{"formula": "ScGaAl2N4", "sg": "P3m1", "case": "under biaxial strain of -1.5% in the (0001) plane", "xc": "DFT-PBEsol", "average electron effective mass [m₀]": 1.04}